HISS predicts that an O vacancy near the interface of amorphous La2O3 on amorphous SiO2 (5.8 Å into the amorphous SiO2 from interface 2, at a site bonded to 2 Si, Fermi level at the VBM of amorphous La2O3, against O2 molecules) (remark: one site in one model; includes a wider rearrangement of the stack; not converged with the cell's size; an unsure charge correction; not checked against measurements) has a formation energy (charge +2) of -0.71 eV.
transition-state theory on PBEsol gives one Mo adatom on strained Ti(0001) (εxx = εyy = +3%) (remark: not checked against measurements; functionals disagree on its spin; the prefactor is assumed, and may be tenfold off) a rate per path of exchange with a surface atom (25 °C) of 1.8e+08 s⁻¹, a rate per path of exchange with a surface atom (100 °C) of 1.2e+09 s⁻¹, a rate per path of exchange with a surface atom (250 °C) of 9.5e+09 s⁻¹ and a rate per path of exchange with a surface atom (400 °C) of 3e+10 s⁻¹.
transition-state theory on RPBE gives one adsorbed C atom on an Zn(0001) substrate (remark: the same calculation in r2SCAN+rVV10 missed its lab check on barriers; the adatom is partly embedded, or the surface buckles under it; the prefactor is assumed, and may be tenfold off) a rate per path of hopping in the easiest direction (25 °C) of 120000 s⁻¹, a rate per path of hopping in the easiest direction (100 °C) of 5.2e+06 s⁻¹, a rate per path of hopping in the easiest direction (250 °C) of 4.3e+08 s⁻¹ and a rate per path of hopping in the easiest direction (400 °C) of 5.3e+09 s⁻¹.
r2SCAN+rVV10 predicts that one N2 molecule on free-standing monolayer h-BN with a divacancy (chemisorbed) (remark: bonds of the sheet break open; one such state, which may not be the lowest) has a distance of its centre of mass from the sheet's mid-plane of 0.25 Å, a lateral distance of its centre of mass from the defect's centre of 0.03 Å, an acute angle between the molecule's axis and the sheet's normal of 71 degrees, a Bader charge of the molecule of -1.50 e, a shortest distance from the molecule's N to the sheet's B of 1.45 Å and a shortest distance from the molecule's N to the sheet's N of 1.48 Å.
r2SCAN + T-matrix and Boltzmann transport gives Rh_Si in beta-Si3N4 (direction-averaged, q = +1, n_def = 1e20 cm⁻³, carrier-phonon scattering not included) (remark: this method missed its lab check on dopants that give free carriers; the defect's scattering is probably a little low; may not be converged in the phonon mesh; this method makes the pure crystal's conductivity far too high) a lattice thermal conductivity at 300 K (free paths limited by boundaries to 20 nm) of 16.3 W/(m K), a lattice thermal conductivity at 300 K (free paths limited by boundaries to 100 nm) of 27.4 W/(m K) and a lattice thermal conductivity at 300 K (free paths limited by boundaries to 1000 nm) of 39.9 W/(m K).
DD-r2SCAN predicts that the (C_Si + C_Si) complex in diamond cubic Si (space group Fd-3m, cubic) (total magnetic moment 0 μB for q = 0 and 1 μB for q = -1) (remark: the spin is unsure; may be a broken-symmetry spin state; the pair isn't bound at some charges; such values missed their lab check) has a relaxation energy (charge 0, from the geometry of charge -1) of 0.09 eV, a Huang Rhys factor (charge 0, from the geometry of charge -1) of 2.6, an effective phonon energy (charge 0, along the 0/-1 configuration coordinate) of 35 meV, a relaxation energy (charge -1, from the geometry of charge 0) of 0.08 eV, a Huang Rhys factor (charge -1, from the geometry of charge 0) of 2.3 and an effective phonon energy (charge -1, along the 0/-1 configuration coordinate) of 34 meV.
r2SCAN on r2SCAN+rVV10 geometries gives a C atom (in C2H6Al; bonded to 3 H and Al; C-Al 1.97 Å) of the adsorbed product of the step O-H* + AlMe3 → O-AlMe2* + CH4 on hydroxylated anatase TiO2 (001) facet with 4.7 singly coordinated OH groups per nm² (surface coverage 0.78 nm⁻²) (remark: the real surface's full reconstruction is left out; the product may have lower forms) a Bader charge of C (ground state) of -0.76 e, a Bader charge of C (with the core hole, counting its charge) of -1.36 e and an adsorbate's gain of Bader electrons with the core hole (which overstates the charge transfer) of 0.11.
r²SCAN predicts that vacancy-mediated migration of Os in C2 Si1 Ti3 (space group P63/mmc, hexagonal) (substitutional on the Si site, paired with V_Si) (remark: this method missed its lab check; diffusion in real samples may be far faster) has an activation energy of diffusion with equilibrium vacancies (against bulk Si) of 2.85 eV.
rev-vdW-DF2//r2SCAN+rVV10 predicts that the reaction TiCl2* → TiCl* + Cl* (further dissociation; following TiCl4 → TiCl3* + Cl* and then TiCl3* → TiCl2* + Cl*; the grafted Ti is bonded to four Co of the surface) on adsorbate-free Co(0001) (cell cross-section 0.84 nm² parallel to the surface) (remark: not checked against measurements) has a reaction energy of 0.55 eV.
GGA-PBEsol predicts that an open step edge running parallel to [11-2] on Ti-terminated (111) terraces of N1 Ti1 (space group Fm-3m, cubic) (unreconstructed, one layer high, from the vicinal (7 11 9) surface with terraces 13.4 Å wide, lowest-energy edge termination in PBEsol at midway chemical potentials, whose least coordinated atom is Ti with 3 neighbours, with 1 more N atom per period than the crystal and its terraces would have, mean over the Ti atoms with 3 neighbours within 2.53 Å) has an outward displacement from the bulk site (normal to the vicinal surface) of -0.12 Å, a mean change in its bond lengths from the bulk of -4.3 % and a centre of its occupied d states (relative to the Fermi level) of -2.57 eV.
LAK ΔSCF on r2SCAN geometries gives an O atom (neighbours In at 2.04 Å (which has 6 O), In at 2.07 Å (5 O), In at 2.12 Å (6 O); 2.58 Å from the defect) at an O vacancy (charge 0; the missing O was bonded to 3 In and 1 Ga; nearest metals Ga at 1.6 Å, In at 2.0 Å, In at 2.6 Å, In at 2.6 Å and In at 3.6 Å) in amorphous oxide with a metal composition of In:Ga:Zn = 3:2:1 (remark: not checked against measurements; a learned potential made the glass) a core-level O 1s binding-energy shift (relative to its element's mean in the defect-free film) of -0.26 eV.
PBEsol + non-self-consistent spin-orbit coupling on rescaled r2SCAN geometries gives a freestanding 0.97 nm (010) film of Hf1 Si2 (space group Cmcm, orthorhombic) ([001] transport at 300 K, 6 atomic layers, two Si-terminated surfaces with an as-cut outer Si–Hf interlayer distance of 2.10 Å) (remark: not checked against measurements) a ballistic conductance per width of 9.22 G₀/nm, a ballistic conductance per cross-sectional area of 0.739 ×10¹⁵ S/m², a ratio to the bulk's ballistic conductance per area of 1.78 and a ratio to the bulk's conductivity (at the same constant relaxation time) of 1.28.
ωB97M-V//ωB97X-D3(BJ) predicts that the gas-phase protolysis Sc(Me-amd)Cp2 + HCl → ScCp2Cl + HMe-amd (HMe-amd: N,N'-dimethylacetamidine, Me-amd: N,N'-dimethylacetamidinate) (remark: this method missed its lab check on transition metals' reaction enthalpies) has a reaction enthalpy at 298 K of -17.1 kJ/mol, a Gibbs energy of reaction at 100 °C and 1 bar of -33.9 kJ/mol, a Gibbs energy of reaction at 200 °C and 1 bar of -39.3 kJ/mol, a Gibbs energy of reaction at 300 °C and 1 bar of -44.8 kJ/mol and a Gibbs energy of reaction at 400 °C and 1 bar of -50.2 kJ/mol.
HISS predicts that an N vacancy with added Cl near the Si3N4/Si(001) interface (at a depth of 0.1 Å in the Si from interface 1) (remark: one site in one model; the defect moves or rebonds away from this site; includes a wider rearrangement of the stack; not checked against measurements) has a binding energy (positive if bound) relative to a free Cl atom (charge 0 before and after) of 3.87 eV, a binding energy (positive if bound) relative to a free Cl atom (Fermi level at mid-gap of Si) of 3.87 eV and a binding energy (positive if bound) relative to a free Cl atom (Fermi level at the CBM of Si) of 3.64 eV.
B3LYP-D4/C-PCM gives the second transition state in the aqueous oxidation of the Ge-Ge bond of GeH(GeH3)(OH)-GeH3 (a cluster model of germanium) by H2O2 with HF (3 further explicit waters, etchant at 1 mol/L, its parts already together, multistep oxidation; at this point: Ge-O forms, Ge-Ge breaks, O-O breaks and H transfer) a Ge-Ge distance (bond to the leaving group) of 2.546 Å and a magnitude of the imaginary frequency of 508 cm-1.
GGA-PBEsol gives Ti substituting for Sc at the coincidence interface of Al3Sc(111) with N-terminated TiN(111) (one solute atom per 0.87 nm², matched at 1:4 surface cells, rotated by 0°, TiN strained by -3.4% and -3.4%) (remark: the same calculation in r2SCAN missed its lab check; an idealized interface, with no sites tried inside the TiN; the conductor would break within itself first) a Rice-Wang change in the work of separation per solute atom (negative if embrittling) (solute on the TiN fracture surface) of -2.62 eV.
r2SCAN+rVV10 gives tetragonal (P42/nmc) Hf0.5Zr0.5O2 doped with Sr on 3.12% of the cation sites, with compensating vacancies on 1.56% and uncompensated vacancies on 1.56% of the O sites (no applied stress, one SQS realization with cell contents Zr16Hf15SrO62) (remark: the tetragonal cell is distorted, and is tetragonal only on average) an effective coordination number of Sr of 7.7, a mean bond length of Sr of 2.520 Å, an effective coordination number of Hf of 6.6, a mean bond length of Hf of 2.131 Å, an effective coordination number of Zr of 6.6 and a mean bond length of Zr of 2.153 Å.
HISS gives a Si dangling bond (backed by two Si and one Ge, a model of the Pb1 centre) near the interface of SiO2 layer on Si0.5Ge0.5(001) strained to match silicon in-plane (1.0 Å into the Si0.5Ge0.5 from interface 1, total charge -1, reaction: Si-H + H in a bond of the channel → bare Si + H2) (remark: one path at one site in one model; the bonds that change differ from those named; the products have a lower arrangement; the same calculation in HSE06 missed its lab check) an energy of the final state relative to the neutral dangling bond alone, H2 in the gas and an electron at the conduction edge of Si0.5Ge0.5 of -0.01 eV.
DD-r2SCAN predicts that the (Vac_O + Na_Zn) complex in wurtzite ZnO (space group P63mc, hexagonal) (total magnetic moment 1 μB for q = 0 and 0 μB for q = -1) (remark: one charge is never the lowest (negative U); such barriers missed their lab check, and real ones can be far lower) has a classical capture barrier from the configuration-coordinate curves (electron capture at charge 0) of 0.02 eV, a Marcus capture barrier (electron capture at charge 0) of 0.02 eV and a Marcus capture barrier (hole capture at charge -1) of 0.42 eV.
DFT-LDA predicts that two parallel WGe2N4 layers sliding from AbBcBbA BcCaCcB to AbBcBbA CaAbAaC registry (stacking written from the bottom layer up, anion sites capitalized) (remark: not checked against measurements) has an energy of a shear domain wall (Frenkel-Kontorova model) of 1.592 eV/nm, an energy of a tensile domain wall (Frenkel-Kontorova model) of 2.729 eV/nm and a width of a tensile domain wall (Frenkel-Kontorova model) of 11.05 nm.
HSE predicts that an extra copper atom in an interstitial position near the (001) Si/SiO2 boundary (atomistic model 2) (2.7 Å into the Si from interface 1, bonded to 1 O + 6 Si at charge +1, bonded to 1 O + 1 Si at charge -1) (remark: one site in one model; a metastable level; includes rebonding) has a vertical level above valence band of Si (charge 0 to +1) of 0.95 eV, a relaxation energy after the vertical transition (charge 0 to +1) of 0.16 eV and a mass-weighted displacement ΔQ between the charge states (+1/0) of 1.9 amu^½ Å.
r2SCAN+rVV10 predicts that the reaction Zn-O + CH3OH → Zn-OCH3 + H-O of one molecule with one Zn-O bond in InGaZnO4 glass (final state, representative 2.01 Å Zn–O bond, attacked Zn with 4 O neighbours, leaving O with 2 Zn + 2 In neighbours at 107°, 118°, 127° to the bond) (remark: a learned potential made the glass; other bonds change too; the molecule falls apart with no barrier) has a Bader charge of the attacked Zn of 1.32 e, a Bader charge of the leaving O of -1.30 e, a Bader charge of the molecule's O of -1.20 e and a Bader charge of the transferred H of 0.60 e.
r2SCAN on HSE06 geometries predicts that the (Sn_Si + S_O) complex in alpha-quartz SiO2 (charge +1, spin 1/2, about C1 symmetry, nucleus: O with 2 Si at 1.61 to 1.62 Å, 2.99 Å from the atom with the most spin) has a quadrupole coupling eQVzz/h of ¹⁷O of -5.12 MHz and a net spin on the atom (in its Voronoi cell) of 0.020 electrons.
r2SCAN ΔSCF on r2SCAN+rVV10 geometries gives a surface O atom (bonded to 2 Hf; 3.5 Å below the adsorbate-free surface's top heavy atom) beside intact adsorbed Si(OEt)4 on fluorinated monoclinic HfO2(-111), with 18.3 F per nm² (coverage 0.76 per nm²) (remark: its lab check passed, but had no case like this; the surface is metastable, as it has a lower form; a bond of the surface opens) a core-level O 1s binding energy (from the vacuum level of the adsorbate-free surface, calibrated to one measured line) of 536.86 eV, a core-level O 1s binding-energy shift (relative to the substrate's own line) of -0.98 eV, an initial-state part of the O 1s shift (relative to the substrate's own line) of -0.83 eV and a final-state (screening) part of the O 1s shift (relative to the substrate's own line) of -0.15 eV.